orthorhombic ZnCuLi4O4 (Pmm2) by r2SCAN -> E_f -1.7 eV atom⁻¹